Calculated properties

Compound & Case & Functional & Remark & Result \\
\hline
reaction Al(acac)* → Al* + acac* on Al/Cu-terminated θ-CuAl2(101) & acac: acetylacetonate & rev-vdW-DF2 & this method missed its lab check; DFT didn't follow the whole path & activation barrier from the adsorbed reactant 0.75 eV \\
1L In$_{2}$SSe$_{2}$ (α-In$_{2}$Se$_{3}$ prototype, bottom→top Se-In-S-In-Se) & in a form that is polar, but stacked as AbBaC, on the polar form's lattice & PBEsol & not checked against measurements & energy relative to the polar form 10.05 meV per 5-atom cell \\